## monoclinic RbKCaSnO4 (space group P2/m, monoclinic)
r2SCAN meta-GGA results
calculated direct band gap: 2.797 eV